- gas-phase abstraction Ru(MeCp)2 + OH → Ru(cyclo[C(CH2)CHCHCHCH])(MeCp) + H2O: ωB97X-D3(BJ) Hirshfeld stockholder charge on the first product's ruthenium atom 0.30 e, interatomic distance R(O-H) of the newly created bond in the second product 0.96 Å, O–H Mayer bond order in the second product (new bond) 1.00, O Hirshfeld charge (product 2) -0.33 e
- a-Al$_{2}$O$_{3}$ (7.2 F/nm²), etch step HCl(g) → Cl (on 1 Al) + H (on 1 O), with the surface's O-Al and O-Al parted (HCl splitting its H-Cl bond, starting over Al and O), lateral cell size: 1.11 nm²: RPBE//r2SCAN+rVV10 (remark: not checked against measurements; one patch of a glass that a learned potential made; other bonds change too; the surface is metastable, as it has a lower form) lowest-energy-product ΔE for the same dissociation, from separated reactants, bonding may differ from the equation -0.50 eV
- bare AlN(10$\bar{1}$0) surface, surface N atom (bonded to 3 Al, and to Ti of the adsorbate; level with the adsorbate-free surface's top heavy atom) beside the adsorbed product of the step Ti(NMe2)4 → Ti(NMe2)3* + NMe2*, adsorbate coverage of 1.08 per nm²: r2SCAN+rVV10 (remark: the product may have lower forms) distance from N to its nearest bonded Al neighbour 1.87 Å, length of the longest nitrogen–aluminum bond 1.90 Å, nitrogen–titanium bond distance to the adsorbate 2.02 Å
- zinc-blende GaAs [F-43m], interstitial Ta, charge +2, spin 3/2, about Td symmetry, nucleus: As with 4 Ga at 2.45 to 2.46 Å, 6.34 Å from the atom with the most spin, mean of 24 alike: DD-PBE0 on HSE06 geometries (remark: the isotropic part lacks core polarization) Fermi contact hyperfine constant of ⁷⁵As 2.19 MHz, axial component T of the As-75 hyperfine tensor (A∥ = a$_{iso}$ + 2T) 0.41 MHz
- a free-standing (100) film of 6 cation layers cut from polar orthorhombic (Pca21) HfO2, polar axis c, 1×2 cell, bare, doped with 1 Ba for Hf and 1 O vacancy per 51 Å² cell, dopants in the second cation layer: one-shot HSE06 on r2SCAN+rVV10 orbitals and geometries (remark: the same calculation in r2SCAN+rVV10 missed its lab check; includes a lasting rearrangement of the host) ΔE$_{seg}$(Ba) relative to the central layer, negative favors segregation -0.907 eV per Ba
- non-crystalline In–Ga–Zn oxide with [In]:[Ga]:[Zn] = 3:2:1, O atom (bonded to 1 In and 2 Ga; 3.54 Å from the defect) at an O vacancy with one H 2.4 Å away (charge -1; as H on metal; the missing O was bonded to 1 In, 1 Ga and 2 Zn; the metals nearest to the vacant site are In at 1.7 Å, In at 1.9 Å, Ga at 2.5 Å, In at 2.5 Å and In at 3.4 Å): HSE06 on r2SCAN geometries (remark: such values missed their lab check; a learned potential made the glass; it may ionize in a larger cell; metals trap two of the electrons, and in HSE06 such forms are almost never as stable as charge +1) NQCC C_Q for ¹⁷O 5.66 MHz
- hydroxylated α-cristobalite SiO$_{2}$(101) with 4.9 single silanols per nm², reaction O-Co(iPr-amd)* + HCOOH → O-Co(O2CH)* + HiPr-amd (co-reactant's ligand exchange; following O-H* + Co(iPr-amd)2 → O-Co(iPr-amd)* + HiPr-amd; the grafted Co is bonded to one O and one OH of the surface; iPr-amd = N,N'-diisopropylacetamidinato), 1.63 nm² simulation cell: r2SCAN+rVV10 (remark: the reference surface isn't in its lowest form; the reference surface relaxed to a lower form) Bader charge on the reacting Co atom in the transition state 1.31 e, Bader charge on the reacting H atom in the transition state 0.61 e
- Co at the coherent twin boundary of a Σ3 (111)[1$\bar{1}$0] symmetric tilt bicrystal of fcc Ir, Ir-site substitution, solute areal density 5.21 nm⁻²: LDA Co solute magnetic moment 1.02 μ_B
- amorphous indium-zinc oxide (2:1 In:Zn), O atom (neighbours In at 2.07 Å (which has 5 O), In at 2.13 Å (5 O), In at 2.15 Å (6 O)), sample 3, generated by quenching, no defect introduced, smeared by 1 eV, energy axis anchored to the peak position measured for ZnO: r2SCAN with half a core hole (remark: not checked against measurements; a learned potential made the glass) O K-edge absorption intensity at the top of peak 1 of 3 (as a cross section) 1.23 Mb, O K-edge XANES peak height (absolute cross section, 2nd of 3 peaks) 1.02 Mb, O K-edge XANES peak cross-section (peak 3 of 3) 0.53 Mb
- amorphous indium-gallium oxide (2:1 In:Ga), O atom (bonded to 4 In; 2.88 Å from the defect) at an O vacancy holding one H (charge +1; as H on metal; the missing O was bonded to 4 In; nearest metals In at 2.0 Å, In at 2.3 Å, In at 2.4 Å, In at 2.5 Å and In at 3.3 Å): r2SCAN (remark: such values missed their lab check; a learned potential made the glass; includes a lasting rearrangement of the glass) NQCC C_Q for ¹⁷O -1.38 MHz, electric field gradient asymmetry parameter 0.30
- β-gallium sesquioxide, Re-for-Ga substitution (ReGa), charge +2, spin 1, on the Ga site with 6 O at a mean 2.00 Å, about C1 symmetry, nucleus: Ga with 6 O at 1.90 to 2.19 Å, 3.18 Å from the atom with the most spin: HSE06 (remark: the isotropic part lacks core polarization) ⁶⁹Ga principal hyperfine coupling constant (smallest in magnitude) 43.1 MHz, ⁶⁹Ga A-tensor eigenvalue of intermediate magnitude 43.3 MHz, largest-magnitude principal value of the ⁶⁹Ga hyperfine tensor 48.2 MHz
- aqueous oxidation of the Si-H bond of Si-H at a corner of a ten-atom cage cut from silicon and capped with H, as on a (111) face (a cluster model of silicon) by ClO⁻, 3 extra explicit H2O, [etchant] = 1 M, multistep oxidation pathway: ωB97M-V/SMD//B3LYP-D4 (remark: this method missed its lab check) ΔG of the reactant complex vs. separated reactants (25 °C) 34.8 kJ/mol, ΔG‡(TS1) vs. separated reactants (Si–O formation, 25 °C) 53.4 kJ/mol, G$_{rel}$ of the intermediate (adduct, 25 °C, separated reactants as reference) 41.2 kJ/mol, ΔG(TS2) relative to separated reactants at 25 °C, H–O forms, Si–H breaks and O–Cl breaks 94.0 kJ/mol, G(product complex) − G(separated reactants) at 25 °C -361.4 kJ/mol
- Si$_{0.5}$Ge$_{0.5}$(100)-p(2×2) (clean, asymmetric-dimer model), O atom (bonded to C, and to Si of the surface) of intact adsorbed HCOOH, adsorbate coverage of 0.82 per nm²: HSE06 ΔSCF on r2SCAN+rVV10 geometries (remark: one random arrangement of the alloy; less sure, as electrons probably drifted into a level that the hole pulls down) binding energy E$_{b}$ of the oxygen 1s level with respect to the vacuum level of the surface without adsorbates (calibrated to one measured line) 538.78 eV
- molybdenum mononitride [No. 62], interstitial Re atom ($\mathrm{Re_{i}}$): r2SCAN (remark: not checked against measurements; the perfect host can distort, which makes this less sure) E$_{sol}$(Re) vs. bulk Re 8.36 eV
- trinickel silicide [No. 221], Sc-for-Ni substitution (ScNi), Δμ$_{i}$ ≤ 0 and vacancy E$_{f}$ ≥ 0 as the only bounds on the rich limits, no limits from other compounds: r2SCAN (remark: not checked against measurements) dissolution energy of Sc from bulk Sc (Ni-rich) 0.50 eV, dissolution energy of Sc from bulk Sc (Si-rich) -0.08 eV
- B_C + H near the 4H-SiC/SiO$_{2}$ interface (polar faces), 3.8 Å into the 4H-SiC from its (0001) silicon-face interface with SiO$_{2}$ (interface 1): r2SCAN (remark: one site in one model; shallow levels aren't counted; the passivant doesn't stay bonded at the defect) stable charge state in the p-type limit (E$_{F}$ at the top of the 4H-SiC valence band) 0.00 e, q at E$_{F}$ = E$_{CBM}$ (4H-SiC) -2 e
- prereaction complex for gas-phase formation of Ga(CH$_{3}$CH$_{2}$O)(CH$_{3}$)$_{2}$ and CH$_{4}$ from Ga(CH$_{3}$)$_{3}$ and CH$_{3}$CH$_{2}$OH by protonolysis, singlet spin state: ωB97M-V//ωB97X-D3(BJ) (remark: not checked against measurements) 298 K enthalpy referenced to the isolated reactants -54.1 kJ/mol
- non-crystalline In–Ga–Zn oxide with [In]:[Ga]:[Zn] = 1:1:4, Zn atom (bonded to 4 O and 1 H; to 4 O without the defect; 1.79 Å from the defect) at an O vacancy with one H 4.2 Å away (charge -1; as H on metal; the missing O was bonded to 1 In and 3 Zn; the metals nearest to the vacant site are Ga at 1.5 Å, In at 1.8 Å, Zn at 2.5 Å, Zn at 2.6 Å and Zn at 3.3 Å): r2SCAN (remark: such values missed their lab check; a learned potential made the glass; metals trap two of the electrons, and in HSE06 such forms are almost never as stable as charge +1) QCC C_Q for Zn-67 13.4 MHz, electric field gradient asymmetry parameter 0.84
- gallium monophosphide, complex of an O-for-P substitution and an interstitial H atom ($\mathrm{O_{P}}$–$\mathrm{H_{i}}$), charge +1, spin 1/2, about Cs symmetry, nucleus: Ga with 4 P at 2.36 Å, 3.74 Å from the atom with the most spin: DD-PBE0 on HSE06 geometries (remark: this charge is never the stable one) integrated spin magnetization in the atom's Voronoi volume 0.019 electrons
- non-crystalline In–Ga–Zn oxide with [In]:[Ga]:[Zn] = 2:3:1, O atom (bonded to 2 In and 2 Ga; 3.42 Å from the defect) at an O vacancy with one H 5.5 Å away (charge +1; as H on metal; the missing O was bonded to 1 In and 2 Ga; the metals nearest to the vacant site are Ga at 1.8 Å, Ga at 2.1 Å, In at 2.3 Å, Ga at 2.8 Å and Ga at 3.3 Å): LAK on r2SCAN geometries (remark: such values missed their lab check; a learned potential made the glass) NQCC C_Q for ¹⁷O -1.52 MHz
- hafnium zirconate [No. 7], complex of a C-for-O substitution and a Sc-for-Hf substitution (CO–ScHf), polar orthorhombic phase, Hf and Zr in alternate (001) planes, charge 0, spin 1/2, on the O site with 2 Hf and 1 Zr at a mean 2.11 Å, about C1 symmetry, nucleus: Hf with 6 O at 2.09 to 2.39 Å and 1 C at 2.23 Å, 2.23 Å from the atom with the most spin: DD-PBE0 on HSE06 geometries (remark: this charge is never the stable one) integrated spin magnetization in the atom's Voronoi volume 0.082 electrons
- Ni(Me-amd)2 adsorbed on Al/Ni-terminated NiAl(110) precovered with 2.4 Me-amd per nm², 1.64 nm² cell, Me-amd: N,N'-dimethylacetamidinate: optB88-vdW//rev-vdW-DF2 (remark: the same calculation in rev-vdW-DF2 missed its lab check on clean surfaces; an adsorbed state may be short-lived) adsorption energy E$_{ads}$ (negative = bound) -1.87 eV
- amorphous Ga-Zn oxide (Ga:Zn = 1:2), Ga atom (bonded to 4 O at 1.81 to 1.91 Å), defect-free, quenched sample 3: HSE06 on r2SCAN geometries (remark: such values missed their lab check; a learned potential made the glass) nuclear quadrupole coupling constant C_Q of ⁷¹Ga -22.8 MHz
- h-boron nitride [No. 194], complex of an Al-for-B substitution and a B antisite on the N site (AlB–BN), using measured cell parameters, net charge +2: r2SCAN net Bader charge of one nitrogen atom located 2.7 Å from the centre of the defect -2.26 e, net Bader charge of one boron atom located 2.9 Å from the centre of the defect 2.21 e, net Bader charge of one boron atom located 3.0 Å from the centre of the defect 2.22 e, net Bader charge of one nitrogen atom located 3.0 Å from the centre of the defect -2.31 e, net Bader charge of one boron atom located 3.1 Å from the centre of the defect 2.21 e, net Bader charge of one nitrogen atom located 3.2 Å from the centre of the defect -2.19 e
- amorphous indium-zinc oxide (1:1 In:Zn), O atom (bonded to 4 In; 3.91 Å from the defect) at an O vacancy (charge +2; the missing O was bonded to 2 In and 2 Zn; nearest metals In at 2.1 Å, In at 2.2 Å, Zn at 2.4 Å, Zn at 2.7 Å and Zn at 3.3 Å): LAK on r2SCAN geometries (remark: such values missed their lab check; a learned potential made the glass; the sign means little, as η is near 1) NQCC C_Q for ¹⁷O -1.79 MHz
- amorphous Si3N4 with 4.3 NH2 and 4.3 NH per nm², etch step (*N)2SiF2 + HF(g) + HF(g) → (*N)SiF3 + *NH + HF(g) (HF breaking the Si-N back bond, with a second HF as the proton's relay; once the site has reacted with 1 HF), at the Si that starts bonded to F at 1.59, F at 1.61, N at 1.73 and N at 1.75 Å, whose 1.73 Å bond breaks, 1.16 nm² cell: HSE06-D3(BJ)//r2SCAN+rVV10 with a ωB97M-V cluster correction (remark: r2SCAN+rVV10 missed its lab check on barriers; a higher saddle may lie on the way; its edge-sharing tetrahedra may be unusually reactive; one patch of a glass that a learned potential made; one site of one small amorphous model; the surface is metastable, as it has a lower form) barrier height relative to the separated reactants 0.08 eV, backward activation energy E$_{a}$,b (adsorbed products as reference) 0.98 eV
- GeO$_{2}$ (amorphous), one triplet O2 molecule, lowest-energy interstitial site of one cell, centre 2.96 Å from the nearest pristine host atom, shortest nonbonded contact O···O 2.95 Å, static configuration: r2SCAN+rVV10 (remark: a learned potential made the glass; the search can miss sites where the gas takes an electron or reacts) atoms-in-molecules (AIM) net molecular charge -0.02 e, fraction of the free-molecule spin retained on the molecule 0.99, molecular bond length d 1.225 Å, largest atomic displacement u$_{max}$ (glass atoms only) 0.05 Å, strain energy of the glass network 0.00 eV
- transformation of [CH$_{3}$][N]1[Si]2[N]([CH$_{3}$])[C]12[CH$_{3}$]* to cyclo[C(CH$_{3}$)(NCH$_{3}$)N(CH$_{3}$)Si]* on a Ni(111) slab: r2SCAN+rVV10//rev-vdW-DF2 (remark: the same calculation in rev-vdW-DF2 missed its lab check; further bonds break past the saddle; the top lies below the separated reactants or products) E$_{TS}$ − E$_{IS}$, with the adsorbed reactant as initial state 0.53 eV
- carbon interstitial (C_i) in the vicinity of the Al$_{2}$O$_{3}$–4H-SiC(0001) interface, Al$_{2}$O$_{3}$/4H-SiC(000$\bar{1}$) C-face interface 2, 0.6 Å into the amorphous Al$_{2}$O$_{3}$, neighbours 1 C, 1 O at q = +2 and 1 Al, 1 C, 1 O at q = -4: HISS (remark: one site in one model; includes a wider rearrangement of the stack; the same calculation in HSE06 missed its lab check) U_eff = E(q+1) + E(q−1) − 2E(q) at q = +1 -2.22 eV, U_eff = E(q+1) + E(q−1) − 2E(q) at q = 0 4.52 eV
- [Ti(C$_{4}$H$_{3}$O$_{5}$)(OH)$_{3}$]²⁻ in aqueous solution, distorted octahedral, singlet, ligand bound by 1 alcohol O and 2 carboxyl O; ligand, in any protonation state: L-malate: ωB97M-V/SMD//B3LYP-D4 with no outer waters Wiberg bond index between Ti and the ligand alcohol O 0.74, Wiberg bond order, Ti–carboxyl O (minimum) 0.32, highest Wiberg bond index for coordination of the ligand's carboxyl oxygen to titanium 0.34, smallest WBI between Ti and coordinated OH⁻ 0.81, maximum titanium–hydroxide bond order (Wiberg) 0.85
- a-InGaZnO$_{4}$, In atom (bonded to 6 O; to 5 O without the defect; 2.85 Å from the defect) at interstitial H (charge -1; as a hydroxyl; nearest metals Ga at 2.6 Å, Ga at 2.7 Å, In at 2.9 Å, Ga at 3.0 Å and Ga at 3.4 Å): r2SCAN (remark: such values missed their lab check, which had only other elements; a learned potential made the glass; metals trap two of the electrons, and in HSE06 such forms are almost never as stable as charge +1; includes a lasting rearrangement of the glass) ¹¹⁵In quadrupole coupling C_Q (eQV_zz/h) 312 MHz, electric field gradient asymmetry parameter 0.33
- elemental tantalum [No. 229], Pd substituting for Ta at the unstable stacking fault for 1/2[1$\bar{1}$1] slip on (110): r2SCAN (remark: not checked against measurements) segregation energy at the site closest to the fault plane (negative = bound) 0.094 eV, ΔE$_{seg}$ (most favorable site near the fault, negative = segregation favored) 0.033 eV, change in fault energy per 1% of sites, estimated for a dilute random solid solution 10.4 mJ/m²